DFT results

θ-CuGa₂ (P4/mmm, #123), (001) plane strained biaxially by +3% by LDA → cell length a 2.873 angstrom, unit-cell parameter c 5.551 angstrom, mass per unit volume 7.355 g/cm^3, mean NN distance 2.497 angstrom, minimum distance from Ga to its nearest neighbors 2.471 angstrom, first-shell Ga bond distance (max.) 2.873 angstrom [expt.: unstrained CuGa2 (tetragonal, P4/mmm): a = 2.83, c = 5.84 Å (3-atom cell)]
ordered WS₁.₅Se₀.₅ (P3m1, #156) by GFN1-xTB (tight binding) → atomic volume 17.4 Å^3/atom